Cr on the vanadium site in TiVSi₄ (P2₁/m) (site fraction 1/4) was studied in DFT-PBEsol, where its substitution energy E_sub equals 0.84 eV.
Within rev-vdW-DF2, P on the Se site (site 2 of 3) in W₂SSe₃ (P3m1) (site fraction 1/12) is found to have a substitution energy E_sub of 1.07 eV.
Within PET-OMat-S+D3(BJ) (machine-learned potential), Cl on the Se site (site 2 of 2) in In₄TeSe₂S (P3m1) (site fraction 1/8) is found to have a substitution energy E_sub of -0.25 eV.
Within DFT-PBEsol, Ge on the C site in Sr₂Sc₂CAs₂ (P6̄m2) (site fraction 1/4) is found to have a substitution energy E_sub of -1.70 eV.
Within DFT (LDA), Ge substituting for Si in NiSi2 (Fm-3m) (1 in 16) (remark: doubtful: it includes the strain energy of another functional's geometry) is found to have a substitution energy E_sub of 0.53 eV.
Se on the N site (site 4 of 8) in GeSi₂N₄ (Pm) (site fraction 1/16) was studied in DFT-PBEsol (remark: doubtful), where its substitution energy E_sub equals 5.49 eV.
Ti on the Sc site in ScTaO₄ (C2/c) (site fraction 1/4) was studied in DFT-PBE, where its substitution energy E_sub equals 2.45 eV.
Sb substituting for Zr in BaZrO3 (I4/mcm) (1 in 6) was studied in MACE-MPA-0 (machine-learned potential), where its substitution energy E_sub equals 6.10 eV.